Simulation summary

1. YSc2AlN4 in R3m: GGA-PBEsol polycrystalline shear modulus in the Voigt-Reuss-Hill approximation 133.6 GPa, modulus of elasticity (Hill average) 329.5 GPa, C11 387.0 GPa, C12 125.4 GPa, C13 97.78 GPa, C33 432.8 GPa
2. rhombohedral ordered EuGa₀.₅Al₀.₅ in R3m: HSE06+D3(BJ) (remark: without LO-TO splitting) top zone-centre optical mode 321 cm^-1
3. α-GeTe, uniaxially strained by +1% along [1-100], zero transverse strain: MACE-MPA-0 (machine-learned potential) (remark: without LO-TO splitting) top zone-centre optical mode 141 cm^-1 [experiment: unstrained GeTe (rhombohedral, R3m): highest zone-centre phonon = 122 cm⁻¹ (A1 mode, Raman)]
4. Ca2MgSe3 in P-3m1, on the lattice of Ca2MgS3: GW (G₀W₀@LDA) calculated electronic band gap 3.08 eV
5. VTe2 in R3m: LDA calculated electronic band gap 0.00 eV
6. monoclinic Y₆N₃S₂O in C2/m, using the Sc₆N₃S₂O cell parameters: r2SCAN+rVV10 density of states within about 0.4 eV of the Fermi energy 0.214 states/eV per atom
7. hcp Rh in P6₃/mmc: HSE06 calculated electronic band gap 0.00 eV [experiment: Rh (Fm-3m): band gap = 0 eV (a metal, no gap)]
8. rhombohedral zinc lead tin sulfide Zn₂Pb₂SnS₅ in R3m: PET-OMat-S+D3(BJ) (machine-learned potential) (remark: without LO-TO splitting) top zone-centre optical mode 269 cm^-1